DFT results

We ran r2SCAN on S interstitial migration in cubic Co1 Si1 [P213, #198] (at the highest-energy saddle point for 3D diffusion, S coordinated by 3 Co and 3 Si) and found that its nearest S–Co separation is 1.93 angstrom, its nearest S–Si separation is 2.06 angstrom, its shortest distance from S to any Co site of the undistorted host lattice is 1.39 angstrom and its S jump distance is 0.72 angstrom.